First-principles data

Q: What does r2SCAN+rVV10 give for a free-standing (001) slab of polar orthorhombic (Pca21) HfO2 with 2 cation layers (polar axis along c, 1×2 cell, 1 O²⁻ moved from the negative to the positive face per 52 Å² cell, face polarity as cut) (remark: not checked against measurements; the film left that phase as it relaxed, and what it became depends on the search)?
A: The half the slab's total excess 2D stress along the 5.01 Å lattice vector (tensile positive) is -0.55 N/m, the surface excess stress per side of the slab, at right angles to the 5.01 Å cell axis (negative if compressive) is 0.90 N/m and the absolute in-plane excess shear stress per surface parallel to the 5.01 Å cell edge is 0.01 N/m.